Q: What does DD-RSH-CAM give for the point defect Zn_S in ordered Mg0.25Zn0.75S (P-43m) (remark: further charges may be stable)?
A: The (+2/+4) defect level above the top of the valence band is 0.83 eV, the (+2/+4) defect level below the bottom of the conduction band is 3.54 eV, the (+1/+2) defect level above the top of the valence band is 2.61 eV, the (+1/+2) defect level below the bottom of the conduction band is 1.75 eV, the (0/+1) defect level above the top of the valence band is 2.64 eV and the (0/+1) defect level below the bottom of the conduction band is 1.72 eV.

Q: What does HSE06 give for the (110) surface of SrAg2V4O12 (P4/nbm) (ending in half a plane of SrAg over 2 O, from the bulk band edges)?
A: The ionisation energy is 6.01 eV.

Q: What does r²SCAN give for the (201) surface of Ti3TaC4 (Cmmm) (Ti3TaC4-terminated, with Ti3TaC4 beneath)?
A: The isotropic part of the surface stress tensor (positive for tension) is 3.6 N/m.

Q: What does r2SCAN+U give for a substitutionally disordered alloy of CaV0.75Rh0.25O3 (Pnma)?
A: The ΔH_f is -2.72 eV per atom.

Task: estimate the r2SCAN with HSE06 band edges result for the point defect V_Zr in ordered Hf0.25Zr0.75O2 (I-42m) (Wyckoff position 2b at (0, 0, 0.5), most favourable chemical potential limit for the defect).
Answer: formation energy (charge +4, Fermi level at VBM) 0.37 eV, formation energy (charge +3, Fermi level at VBM) 1.27 eV, formation energy (charge +1, Fermi level at VBM) 4.19 eV, formation energy (charge 0, Fermi level at VBM) 5.99 eV, formation energy (charge -1, Fermi level at VBM) 7.90 eV and formation energy (charge -2, Fermi level at VBM) 10.25 eV

Q: What does r2SCAN+U give for a substitutionally disordered alloy of YV0.875Al0.125O3 (Pnma)?
A: The ΔH_f is -3.34 eV per atom.

Q: What does r2SCAN with HSE06 band edges give for the point defect Rb_i in Rb3PdH5 (P4/mbm) (remark: further charges may be stable)?
A: The N_unpaired (q = +1) is 0.00 and the N_unpaired (q = 0) is 1.

Q: What does r2SCAN with HSE06 band edges give for the point defect Ta_Mg in magnesium ditantalate (MgTa2O6) (P42/mnm) (in the growth regime where the defect forms most readily) (remark: further charges may be stable)?
A: The formation energy (charge +3, Fermi level at VBM) is -10.80 eV, the formation energy (charge +2, Fermi level at VBM) is -7.22 eV and the formation energy (charge +1, Fermi level at VBM) is -3.01 eV.

Task: estimate the r²SCAN result for a substitutionally disordered alloy of Ga0.633Ir0.367N (P63mc) (remark: Its Ir was calculated without spin, though such an ion may have a moment. In our three tests the state with spin was the lower, so these values may be a wrong state's).
Answer: ΔH_f 0.04 eV per atom

Task: estimate the r2SCAN+rVV10 with HSE06 band edges result for the point defect Ga_i in chalcopyrite copper gallium ditelluride (I-42d).
Answer: ZPL for capture of a valence-band hole (initial charge state 0) 1.24 eV, Franck–Condon relaxation energy on hole trapping by the 0 charge state 0.22 eV, mean phonon energy of the q → q + 1 hole-capture transition with q = 0 14 meV, Huang–Rhys factor S (lower bound, hole capture, q = 0) 16.1, classical barrier for nonradiative hole capture in charge state 0 1.16 eV and luminescence peak if a centre of charge 0 captures a hole radiatively 1.02 eV

Task: estimate the r2SCAN+U result for the (10-1) surface of TiBO3 (C2/c) (ending in O over TiBO).
Answer: on-site magnetic moment μ of the outermost Ti atoms 0.70 μB

Task: estimate the r²SCAN result for the (11-20) surface of LaAlH6 (R-3m) (terminated by 2 H, with LaAlH2 beneath).
Answer: height of occupied surface states above the valence-band maximum (VBM) 0.29 eV and isotropic part of the surface stress tensor (positive for tension) 0.5 N/m

Task: estimate the r2SCAN with HSE06 band edges result for the point defect Co_Zr in monoclinic zirconium oxide (P21/c).
Answer: (−1/0) defect level above the top of the valence band 1.42 eV, (−1/0) defect level below the bottom of the conduction band 3.79 eV, (−2/−1) defect level above the top of the valence band 2.40 eV, (−2/−1) defect level below the bottom of the conduction band 2.80 eV, (−3/−2) defect level above the top of the valence band 5.13 eV and (−3/−2) defect level below the bottom of the conduction band 0.08 eV

Q: What does r2SCAN+U give for the (10-14) surface of CaFe2Sb2(PO4)6 (R-3) (ending in half a plane of O over 2 O and FeSb)?
A: The height of occupied surface states above the valence-band maximum (VBM) is 0.44 eV, the energy of the lowest unoccupied surface state below the CBM is 1.93 eV and the isotropic part of the surface stress tensor (positive for tension) is -0.2 N/m.

Q: What does HSE06 give for the (10-1) surface of Ca2ZrTiGe2O10 (P-1) (O-terminated, with Ti beneath, from the bulk band edges)?
A: The electron affinity (EA) is 2.95 eV.

Q: What does r2SCAN with HSE06 band edges give for the point defect Ge_Sb in Ti2Ni2GaSb (I-42d) (in the growth regime where the defect forms most readily)?
A: The formation energy (charge 0, Fermi level at VBM) is 0.75 eV and the formation energy (charge -1, Fermi level at VBM) is 0.78 eV.

Task: estimate the r²SCAN result for the N_Se-V_W associate in 2H-tungsten(IV) selenide.
Answer: (−2/−1) defect level above the top of the valence band 0.63 eV and (−3/−2) defect level above the top of the valence band 1.03 eV

Task: estimate the r2SCAN+rVV10 with HSE06 band edges result for the point defect N_Se in ordered CdTe0.25Se0.75 (P-43m) (in the growth regime where the defect forms most readily) (remark: further charges may be stable).
Answer: midgap formation energy 2.95 eV

Task: estimate the r2SCAN+rVV10 with HSE06 band edges result for Hg vacancy in HgCdTeSe (R3m) (in the growth that favours it most) (remark: further charges may be stable).
Answer: midgap formation energy 0.97 eV

Task: estimate the r²SCAN result for the (111) surface of potassium fluorohafnate (K2HfF6) (Fm-3m) (KF3-terminated, with Hf beneath).
Answer: change in distance of the outermost F atoms from the slab midplane on relaxation -0.06 angstrom and change in distance of the outermost K atoms from the slab midplane on relaxation -0.33 angstrom

Q: What does r2SCAN+rVV10 give for the (110) surface of dicesium chromium tetrachloride (Cs2CrCl4) (I4/mmm) (terminated by half a plane of Cl, with Cs2CrCl2 beneath)?
A: The surface formation energy is 0.27 J/m2.

Q: What does r²SCAN give for the (001) surface of ScCo2CP (Cmcm) (ending in ScP over Co and, on the other side, ending in Co over C)?
A: The average surface energy is 2.30 J/m2 and the isotropic part of the mean tensile surface stress is 2.6 N/m.

Task: estimate the r2SCAN with HSE06 band edges result for the point defect V_Zn in CdZn2S3 (Cc) (4a position with (x, y, z) = (0.0, 0.25, 0.5)).
Answer: (0/+2) defect level above the top of the valence band 0.55 eV, (0/+2) defect level below the bottom of the conduction band 2.27 eV, (−2/−1) defect level above the top of the valence band 1.21 eV and (−2/−1) defect level below the bottom of the conduction band 1.61 eV

Task: estimate the r2SCAN with HSE06 band edges result for the point defect Zr_La in La3MgAlS7 (P63).
Answer: N_unpaired (q = +1) 0.00, N_unpaired (q = 0) 1 and N_unpaired (q = -1) 2

Q: What does r2SCAN with HSE06 band edges give for the point defect Ce_Zn in wurtzite-derived Zn3WN4 (2a position with (x, y, z) = (0, 0.17, 0))?
A: The emission FWHM at 300 K for electron capture in charge state +2 is 0.39 eV.

Q: What does r2SCAN+rVV10 with HSE06 band edges give for the point defect V_Te in MgBe2Te3 (Cc) (4a site (0.36, 0.23, 0.63), most favorable growth conditions for the defect) (remark: further charges may be stable)?
A: The midgap formation energy is 3.31 eV.

Task: estimate the r²SCAN result for the (110) surface of BaMg4Sn2 (P42/mnm) (terminated by half a plane of Mg, with Mg2Sn beneath).
Answer: work function Φ 3.64 eV

Q: What does r²SCAN give for the (20-1) surface of Ca2O(SO4) (C2/m) (ending in 2 O over S)?
A: The surface formation energy is 0.43 J/m2.

Task: estimate the r2SCAN+rVV10 with HSE06 band edges result for the point defect Mg_Na in antifluorite disodium selenide (Fm-3m) (in the growth regime where the defect forms most readily).
Answer: formation energy (charge +1, Fermi level at VBM) -2.14 eV and formation energy (charge 0, Fermi level at VBM) 0.82 eV

Q: What does r2SCAN with HSE06 band edges give for the point defect Eu_Bi in Sr2Bi2O2S3 (C2/m)?
A: The (−1/0) defect level above the top of the valence band is 1.10 eV, the (−1/0) defect level below the bottom of the conduction band is 0.98 eV, the (−2/−1) defect level above the top of the valence band is 1.99 eV and the (−2/−1) defect level below the bottom of the conduction band is 0.08 eV.

Task: estimate the r²SCAN result for Al_i migration in zincblende boron monoarsenide (singly positive) (remark: In r2SCAN a form with the displaced host atom further from the guest, or the host further rearranged, lies up to 0.7 eV below the lowest compact form; this method missed its lab check).
Answer: migration barrier in all three dimensions 0.91 eV

Task: estimate the r²SCAN result for the (010) surface of EuNiSi2 (Cmcm) (terminated by half a plane of Eu, with Ni beneath and, on the other side, terminated by half a plane of Eu, with Si beneath).
Answer: average surface energy 1.58 J/m2 and isotropic part of the mean tensile surface stress 1.0 N/m